First-principles data

Formula, Symmetry, System, Method, Remark, Result, experiment
Sr4ZrPb3O12, P-1, +0.8% biaxial strain in the (010) plane, optB88-vdW, -, theoretical band gap 1.36 eV, -
MgPtPd₂, P4/mmm, +2% equibiaxial strain in (001), PET-OMat-S (machine-learned potential), -, volume 15.7 Å³ per atom, -
SnPt2S4Se2, P3m1, +3% uniaxial strain along [1-100], HSE06+D3(BJ), -, theoretical band gap 0.56 eV, -
HfSeH₂, Pmn2₁, -, PET-OMAD-S (machine-learned potential), -, volume 11.5 Å³ per atom, -
Rh₂AgZn₃, P4/mmm, -, SOGGA11, -, volume 15.0 Å³ per atom, -
Ga₂NP, R3m, -, HSE, -, theoretical band gap 0.00 eV, -
Na2H2S, C2/c, -, r²SCAN, -, mean distance from the Na site to its 18 nearest neighbours 3.028 Å, -
CdZn4Al2, C2/m, -, GGA-PBEsol, -, bulk modulus 76 GPa, -
NaLiBe₂P₂, P3̄m1, fixed NaLiBe₂As₂ cell, GGA-PBEsol, -, static permittivity 16.1, -
MgZrRu₄, F4̄3m, +1% equibiaxial strain in (001), PET-OMAD-S (machine-learned potential), without LO-TO splitting, top optical phonon 303 cm⁻¹, -
Sc4BiAs2Te, Cmmm, -, PET-MAD-S 1.6 (machine-learned potential), -, shear modulus (Hill average) 45.73 GPa; Young's modulus (Hill average) 113.0 GPa; highest zone-centre vibration of the computed cell 259.2 cm⁻¹; energy of mixing from Sc4Bi3Te and Sc4As3Te in the Cmmm structure 85.82 meV/atom; Poisson's ratio (Hill average) 0.236; longitudinal speed of sound in a polycrystal 4.730 km/s, -
Ga₃AlSb₂As₂, Pmm2, -, GGA-PBEsol, -, energy of formation -0.20 eV per atom, -
zinc-blende BeS, F-43m, "-1.5% biaxial strain in the (111) plane, other dimensions held", DD-RSH-CAM, -, theoretical band gap 4.49 eV, unstrained BeS (F-43m): band gap = 5.5 eV
SnC, P4₂/mnm, +0.5% axial strain in the [001] direction, r2SCAN+D3(BJ)-ATM, -, volume 16.8 Å³ per atom, -
Na₄Cu₂PSb, Amm2, -, r²SCAN, -, theoretical smallest direct gap 0.942 eV, -
Ti₃Ni₂Zn₃, P6̄2m, -, MACE-MPA-0 (machine-learned potential), -, energy of formation -0.31 eV per atom, -
Lu₂Al₂GaN₅, R3̄m, -, optB88-vdW, -, hole mass (harmonic mean over directions) 0.519 m_e, -
Y₄FeRuNi₂, I4/mmm, -, HSE, -, bulk modulus 95 GPa, -
MgTi₄SnC₂, P6̄m2, -, r²SCAN, -, resistivity from phonons at 300 K (in the basal plane) 12.67 μΩ cm; resistivity from phonons at 300 K (along c) 97.97 μΩ cm; electron-phonon coupling constant λ 0.171; electrons' mean free path at 300 K 11.68 nm, -
GaN, P4₂/mnm, -, DD-r2SCANH, -, theoretical smallest direct gap 3.555 eV, "GaN (hexagonal, P63mc): band gap = 3.4 eV"
wolframite InTaO₄, P2/c, -, GGA-PBEsol, -, static permittivity 18.1, -
Hf2ZnCu, P4/mmm, -, r²SCAN, -, volume 17.2 Å³ per atom, -
Rb2InBiBr5Cl, P1, -, GGA-PBEsol, -, hole mass (harmonic mean over directions) 0.204 m_e; shear modulus (Hill average) 4.67 GPa; Young's modulus (Hill average) 12.68 GPa; highest zone-centre vibration of the computed cell 182.9 cm⁻¹; energy of mixing from Rb2InBiCl6 and Rb2InBiBr6 in the R3 structure 0.309 meV/atom; Poisson's ratio (Hill average) 0.358, -
La₂RuRhGe₂, P4̄m2, -, PBEsol+SOC, -, density of states within about 0.2 eV of the Fermi level 0.478 states/eV per atom, -
LuScIn₄S₈, C2/m, -, GGA-PBEsol, -, longitudinal speed of sound in a polycrystal 4.119 km/s; transverse speed of sound in a polycrystal 1.740 km/s; elastic Debye temperature 204.8 K, -
SrInAs, P3m1, -, GGA-PBEsol, -, energy of formation -0.69 eV per atom, -
NaLiCdO₂, P3m1, -3% equibiaxial strain in (112̄0), GGA-PBEsol, -, "energy relative to the unstrained cell 8.908 meV/atom; mean in-plane stress, positive in tension -3.997 GPa", -
BaPtBiO₆, P312, -1% axial strain in the [112̄0] direction, r²SCAN, -, lowest optical phonon at the zone centre (negative if imaginary) 87.60 cm⁻¹, -
Fr4K2IBr5, Cm, -, GGA-PBEsol, -, bulk modulus 12 GPa, -
BeMg₃SeTeS₂, Cm, -1.6% axial strain in the [010] direction, GGA-PBEsol, -, volume 23.3 Å³ per atom, -
La₄Cu₃Ge, Pmm2, +1.6% equibiaxial strain in (001), GGA-PBEsol, without LO-TO splitting, top optical phonon 177 cm⁻¹, -
InGaGe₂O₇, Imma, -, MACE-MPA-0 (machine-learned potential), doubtful: the cell and its end members may not have kept one structure, energy of mixing from In2Ge2O7 and Ga2Ge2O7 in the Fd-3m structure -3.588 meV/atom, -